First-principles data

- monoclinic Al15Si8SbSe8 [C2], temperature: 300, carriers: holes, doping: 19: r2SCAN meta-GGA effective polar phonon energy 32 meV, longitudinal modulus C_L as entered in AMSET 105 GPa